Calculated properties

Ir(CH2CHCH2)(CO)3 adsorbed on CH2CHCH2-precovered Ir(211) with 2.2 CH2CHCH2 per nm², surface cell area 1.82 nm²
functional: rev-vdW-DF2
remark: it may split as it lands
shortest bond from adsorbate Ir to surface Ir: 2.62 Å
shortest bond from adsorbate C to surface Ir: 1.97 Å
longest C-C bond length within the adsorbate: 1.50 Å
longest Ir-C bond length within the adsorbate: 2.18 Å
longest C-O bond length within the adsorbate: 1.19 Å